Computed values

Q: What does DFT (r2SCAN) give for Co2PdPt [P21/m] (on the lattice of Co2PdNi)?
A: The electronic density of states near the Fermi level (within about 0.2 eV) is 0.812 states/eV per atom, the degree of spin polarisation around E_F is -66.34 % and the largest single-site spin moment (m_max) is 1.963 μB.